Q: What does HSE06 give for F12 P4 Pd1 (I-43m)?
A: The calculated Eg (direct) is 5.99 eV and the calculated E_gap with SO coupling is 5.98 eV.

Task: estimate the PBEsol result for CoCu47Sn16 (Cm).
Answer: ρ 9.30 g/cc, energy relative to competing phases 19 meV/atom and Fermi-level density of states 0.30 per eV per atom

Q: What does r2SCAN+U give for cubic potassium hexafluoromanganate(IV)?
A: The shear modulus G is 12 GPa and the E-modulus is 30 GPa.

Q: What does r2SCAN give for Al3 C1 Ta3 (Fd-3m)?
A: The atomic volume is 14 A^3/atom.

Q: What does r2SCAN give for the (201) facet of Co2 In1 Zr2 (P4/mbm)?
A: The surface energy per unit area is 1.8 J/m².

Task: estimate the HSE06 result for Al2Te2Se (Cc).
Answer: calculated Eg (direct) 2.92 eV

Q: What does HSE06 give for a neutral O vacancy in Sc2Ti2O7 (C2/m) (O-rich)?
A: The formation energy is 5.8 eV.

Task: estimate the r2SCAN+rVV10 result for the (100) surface of Ge3Se4 (P212121).
Answer: surface energy per unit area 0.2 J/m²